Crystal  System  Theory  Remark  Result
interstitial oxygen just below the silicon-terminated (111) surface of C54-phase TiSi2  axes a < b < c, the most weakly bound atom of an adsorbed layer of 4.4 O atoms/nm² (3 per cell), with the others left on the surface, most stable site 2.15 to 4.3 Å deep  rev-vdW-DF2  the clean surface is partly reconstructed  largest displacement of a host atom (in the cell, from all its O atoms together) 1.01 Å; strain energy of the host lattice (in the cell, from all its O atoms together) 2.17 eV
C at a subsurface interstitial site of the Co/Si-terminated CoSi2(110) surface  C in its lowest-energy position at depths up to 2.15 Å, 1.2 atoms nm⁻²  rev-vdW-DF2  -  largest displacement of a host atom 0.96 Å; strain energy of the host lattice 1.29 eV
N at a subsurface interstitial site of the Ni/Si-terminated NiSi(111) surface  axes b < a < c, 1.3 N atoms/nm², most stable site up to 2.15 Å deep  rev-vdW-DF2  -  largest displacement of a host atom 0.85 Å; strain energy of the host lattice 1.79 eV
atomic N on the Al/Sc-terminated Al3Sc(111) surface  the most weakly bound atom of an adsorbed layer of 4.6 N atoms/nm² (4 per cell), with the others left on the surface, most stable site  rev-vdW-DF2  -  largest displacement of a host atom (in the cell, from all its N atoms together) 0.65 Å; strain energy of the host lattice (in the cell, from all its N atoms together) 1.23 eV
B in-diffusion saddle point for the Al termination of Al3Ta(110)  1.4 × 10¹⁴ B atoms/cm², between the preferred adsorption site and the preferred site up to 2.15 Å below the surface  rev-vdW-DF2  the saddle leads to a state with a displaced host atom  largest displacement of a host atom 0.86 Å; strain energy of the host lattice 1.59 eV
interstitial O in the subsurface of Si-terminated NbSi2(10-12)  O coverage 4.9 atoms/nm² (5 per cell), most weakly bound atom at its most stable site 2.15–4.3 Å below the surface, the rest staying adsorbed  rev-vdW-DF2  -  largest displacement of a host atom (in the cell, from all its O atoms together) 0.96 Å; strain energy of the host lattice (in the cell, from all its O atoms together) 2.74 eV
the transition state for diffusion of O into the Si-terminated NiSi2(111) surface  the most weakly bound atom of an adsorbed layer of 5.9 O atoms/nm² (3 per cell), with the others left on the surface, between its most stable site on the surface and that up to 2.58 Å deep  rev-vdW-DF2  the layer reconstructs the surface, and other reconstructions may be lower; the saddle leads to a state with a displaced host atom  largest displacement of a host atom (in the cell, from all its O atoms together) 1.60 Å; strain energy of the host lattice (in the cell, from all its O atoms together) 2.52 eV
Cu(111) with subsurface interstitial H  H coverage 9.9 atoms/nm² (5 per cell), most weakly bound atom at its most stable site 2.15–4.3 Å below the surface, the rest staying adsorbed  rev-vdW-DF2  -  largest displacement of a host atom (in the cell, from all its H atoms together) 0.16 Å; strain energy of the host lattice (in the cell, from all its H atoms together) 0.22 eV
interstitial Cl in the subsurface of Si-terminated tetragonal WSi2(112)  energetically most favourable site 2.15–4.3 Å into the slab, at 1.2 Cl atoms per square nanometre  rev-vdW-DF2  metastable, as a structure with a displaced host atom lies lower  largest displacement of a host atom 0.62 Å; strain energy of the host lattice 4.84 eV
transition state for diffusion of O into the Ru/Si-terminated CsCl-type RuSi(110) surface  1.4 × 10¹⁴ O atoms/cm², between the preferred adsorption site and the preferred site up to 2.15 Å below the surface  rev-vdW-DF2  -  largest displacement of a host atom 1.03 Å; strain energy of the host lattice 2.29 eV
atomic N on the Al-terminated θ-CuAl2(001) surface  N coverage 1.4 atoms/nm², lowest-energy site  rev-vdW-DF2  -  largest displacement of a host atom 0.67 Å; strain energy of the host lattice 0.25 eV
atomic O on the ferromagnetic Co(0001) surface  O coverage 2.1 atoms/nm², lowest-energy site  rev-vdW-DF2  -  largest displacement of a host atom 0.10 Å; strain energy of the host lattice 0.12 eV
Rh(110) with subsurface interstitial N  N in its lowest-energy position at depths up to 2.15 Å, 1.6 atoms nm⁻²  rev-vdW-DF2  -  largest displacement of a host atom 0.89 Å; strain energy of the host lattice 1.32 eV
subsurface interstitial C under the Al-terminated RuAl(100) surface  1.4 C atoms/nm², most stable site up to 2.15 Å deep  rev-vdW-DF2  -  largest displacement of a host atom 0.96 Å; strain energy of the host lattice 2.03 eV
interstitial O in the subsurface of Al-terminated Al3Ti(110)  O in its lowest-energy position at depths up to 2.15 Å, 1.4 atoms nm⁻²  rev-vdW-DF2  -  largest displacement of a host atom 0.52 Å; strain energy of the host lattice 0.62 eV
Ir(111) with subsurface interstitial H  H in its lowest-energy position at depths up to 2.15 Å, 1.7 atoms nm⁻²  rev-vdW-DF2  -  largest displacement of a host atom 0.35 Å; strain energy of the host lattice 0.64 eV